{"compound": "Rb3VS4", "space_group": "Pnma", "method": "HSE06", "calculated band gap [eV]": 2.73}
{"compound": "La2MnAuC", "space_group": "P4/mmm, tetragonal", "method": "r2SCAN", "calculated band gap [eV]": 0.00}
{"compound": "Re6CoPd", "space_group": "P-6m2, hexagonal", "method": "r2SCAN", "calculated band gap [eV]": 0.00}
{"compound": "Ba2AuInTe5", "space_group": "Cmc2_1, orthorhombic", "method": "HSE06", "calculated band gap [eV]": 0.00}
{"compound": "Ni2SnS3", "space_group": "P-3m1, trigonal", "method": "HSE06", "calculated band gap [eV]": 0.11}
{"compound": "C16H16CuO4", "space_group": "P-1, triclinic", "method": "HSE06", "calculated band gap [eV]": 3.44}
{"compound": "NaMgUCl6", "space_group": "P-31c", "method": "HSE06", "calculated band gap [eV]": 3.27}
{"compound": "KCu2Br2Cl", "space_group": "Cmcm", "method": "HSE06", "calculated band gap [eV]": 3.54}
{"compound": "C7H8Cl2O4", "space_group": "C2, monoclinic", "method": "HSE06", "calculated band gap [eV]": 5.31}
{"compound": "vanadium dioxide(R)", "method": "r²SCAN+U", "calculated band gap [eV]": 0.51, "expt.": "VO2 (monoclinic M): band gap 0.7 eV (approximate, insulating low-temperature phase)"}
{"compound": "Cr2AlSi3", "space_group": "P4mm, tetragonal", "method": "HSE06", "calculated band gap [eV]": 0.00}
{"compound": "LaIr2SnSb", "space_group": "P4/nmm, tetragonal", "method": "HSE06", "calculated band gap [eV]": 0.00}
{"compound": "BaZrZnAs3", "space_group": "P21/m", "method": "HSE06", "calculated band gap [eV]": 0.00}
{"compound": "Cs2VOF5", "space_group": "I4mm, tetragonal", "method": "HSE06", "calculated band gap [eV]": 4.95}
{"compound": "SrAg2PuF8", "space_group": "Pmmm, orthorhombic", "method": "HSE06", "calculated band gap [eV]": 2.33}
{"compound": "YSn3S6", "space_group": "P2_1/m, monoclinic", "method": "HSE06", "calculated band gap [eV]": 0.00}
{"compound": "Pa2N3Cl", "space_group": "C2/m, monoclinic", "method": "HSE06", "calculated band gap [eV]": 3.17}
{"compound": "ordered RbMg0.5Hg0.5F3", "space_group": "Fm-3m, cubic", "method": "HSE06", "calculated band gap [eV]": 5.15}
{"compound": "EuCoN3", "space_group": "C2/m, monoclinic", "method": "r2SCAN", "calculated band gap [eV]": 0.00}
{"compound": "Na3Np2TaN6", "space_group": "C2/m, monoclinic", "method": "r2SCAN", "calculated band gap [eV]": 0.18}
{"compound": "Sr4Y2Fe6O15", "space_group": "Fmm2, orthorhombic", "method": "HSE06", "calculated band gap [eV]": 1.44}
{"compound": "La2Rh3ZnP4", "space_group": "P-4m2, tetragonal", "method": "r2SCAN", "calculated band gap [eV]": 0.00}
{"compound": "Mg4Ni3In8", "space_group": "P-4m2, tetragonal", "method": "r2SCAN", "calculated band gap [eV]": 0.00}
{"compound": "CaThGa3", "space_group": "Cmcm, orthorhombic", "method": "r2SCAN", "calculated band gap [eV]": 0.00}